Simulation summary

Within PBEsol, SbYZr (No. 139) is found to have a net magnetic moment μ of 0.0 μ_B/atom.
Within r²SCAN+rVV10, AuCsPt2Se4 (No. 65) is found to have a D_calc of 6.96 g/cm³, an E_hull (compound itself excluded from the hull) of 145 meV atom⁻¹ and a cohesive energy of 3.92 eV/atom.
Within r²SCAN+U, MnO3Sc (No. 185) is found to have an enthalpy of formation of -3.0 eV/atom.
In the lab, LiSn (P2/m) shows a band gap of 0 eV (metallic, no gap). LiSn (No. 148) was studied in r²SCAN, where its calculated band gap equals 0.3 eV.
Within r²SCAN, ZnCo4Fe3O8 (R-3m) is found to have a D_calc of 6.48 g/cm³, an E_hull (compound itself excluded from the hull) of 191 meV atom⁻¹, a cohesive energy of 4.75 eV/atom and a total DOS at the Fermi energy of 0.23 per eV per atom.
Within G₀W₀@r²SCAN, K2PdAs2 (Cmcm) (start: r²SCAN) is found to have a minimum direct G0W0 band gap (r2SCAN starting point) of 1.31 eV and an offset of the smallest direct gap above the band gap in G0W0 starting from r2SCAN of 0.00 eV.
Within r²SCAN, Na4LiAu3O4 (Pmn21) is found to have an enthalpy of formation of -1.1 eV/atom.
AlC2N4Rb (No. 140) was studied in HSE06, where its calculated minimum vertical gap between the valence and conduction bands equals 4.91 eV.
Within r²SCAN, Co4GeMn2Nb (No. 123) is found to have a highest magnetic moment on any atom of 3.46 μ_B, a saturation magnetisation μ_0M_s of 1.29 T, an absolute spin polarisation at the Fermi level of 87 % and an energetic preference for ferromagnetism over the lowest-lying alternative ordering of 150 meV per magnetic atom.
Within r²SCAN, MnPTa (No. 189) is found to have an average volume per atom of 13 A^3/atom.
Eu2ReC3H (No. 71) was studied in r²SCAN, where its bulk modulus equals 121 GPa.
Pt2SnU (No. 194) was studied in PBE, where its highest magnetic moment on any atom equals 1.90 μ_B, its saturation magnetisation μ_0M_s equals 0.00 T, its absolute spin polarisation at the Fermi level equals 0.0 % and its energetic preference for ferromagnetism over the lowest-lying alternative ordering equals -49 meV per magnetic atom.
In the lab, HRbS (R-3m) shows a formation enthalpy of -268.2 kJ/mol, or -0.9266 eV/atom (298 K). HRbS (No. 11) was studied in the RPA on formation and cohesion (on PBEsol's orbitals), where its random-phase-approximation (RPA) formation energy equals -0.92 eV/atom and its E_coh (RPA) equals 2.85 eV/atom.
Within PBE force theorem, mean field, NaFeO2 (Pna21) (transition: Néel) is found to have a mean-field T_N from force-theorem exchange parameters of 2328 K.
B4Mo3Ni2V (No. 38) was studied in r²SCAN, where its D_calc equals 8.27 g/cm³, its E_hull (compound itself excluded from the hull) equals 62 meV atom⁻¹, its cohesive energy equals 6.06 eV/atom and its total DOS at the Fermi energy equals 0.34 per eV per atom.
Within r²SCAN, As9Ce2Ni2Sn7 (No. 164) is found to have a D_calc of 6.71 g/cm³, an E_hull (compound itself excluded from the hull) of 72 meV atom⁻¹, a cohesive energy of 3.68 eV/atom and a total DOS at the Fermi energy of 0.65 per eV per atom.
Within r²SCAN, Cr5RbS8 (No. 12) is found to have an enthalpy of formation of -1.2 eV/atom.
Ba2BiF (C2/c) was studied in r²SCAN, where its net magnetic moment μ equals 0.0 μ_B/atom.
Within r²SCAN with spin-orbit coupling, AuSbTe (No. 15) is found to have a r2SCAN+SOC band gap of 0.21 eV.
Au3Y (No. 221) was studied in PBE, where its net magnetic moment μ equals 0.0 μ_B/atom.
Within r²SCAN, ordered CsTa0.5Nb0.5Te3 (No. 225) is found to have a net magnetic moment μ of 0.0 μ_B/atom.
B4LuMn (No. 65) was studied in r²SCAN, where its net magnetic moment μ equals 0.0 μ_B/atom.
rock-salt AgBr (No. 225) was studied in r²SCAN+rVV10, where its net magnetic moment μ equals 0.0 μ_B/atom.
As measured, HgPd (P4/mmm) has a formation enthalpy of -11.3 kcal/mol. potarite (HgPd) (No. 123) was studied in r²SCAN, where its enthalpy of formation equals -0.2 eV/atom.
Mn3O6Ti (No. 146) was studied in r²SCAN+rVV10, where its D_calc equals 5.10 g/cm³, its E_hull (compound itself excluded from the hull) equals 68 meV atom⁻¹ and its cohesive energy equals 5.67 eV/atom.
BiF6Mn (No. 84) was studied in r²SCAN+U+rVV10, where its highest magnetic moment on any atom equals 3.32 μ_B, its saturation magnetisation μ_0M_s equals 0.00 T and its energetic preference for ferromagnetism over the lowest-lying alternative ordering equals -1 meV per magnetic atom.
Within r²SCAN, C2Ca3Cu2K2O10 (No. 64) is found to have a calculated minimum vertical gap between the valence and conduction bands of 1.28 eV.
AgCs2CuH4 (No. 5) was studied in r²SCAN, where its enthalpy of formation equals -0.2 eV/atom.
AgO3Ru (No. 167) was studied in r²SCAN, where its calculated minimum vertical gap between the valence and conduction bands equals 0.61 eV.
Within r²SCAN, B2OsYb (No. 62) is found to have a D_calc of 13.32 g/cm³, an E_hull (compound itself excluded from the hull) of -30 meV atom⁻¹, a cohesive energy of 6.19 eV/atom and a total DOS at the Fermi energy of 0.20 per eV per atom.
Within PBE, O6ScY3 (No. 148) is found to have an average volume per atom of 14 A^3/atom.
NbRb3S4 (No. 217) was studied in r²SCAN+rVV10, where its D_calc equals 3.14 g/cm³, its E_hull (compound itself excluded from the hull) equals 53 meV atom⁻¹ and its cohesive energy equals 4.11 eV/atom.